{"compound": "TiCu3", "space_group": "P4/mmm", "method": "GGA-PBEsol", "lowest optical phonon at the zone centre (negative if imaginary) [cm⁻¹]": 141.6}
{"compound": "MgZnO2", "space_group": "I41/amd", "method": "GGA-PBEsol", "elastic constant C33 [GPa]": 262.4, "elastic constant C44 [GPa]": 111.3, "Poisson's ratio (Hill average)": 0.270, "longitudinal speed of sound in a polycrystal [km/s]": 7.523, "transverse speed of sound in a polycrystal [km/s]": 4.220, "elastic Debye temperature [K]": 659.1}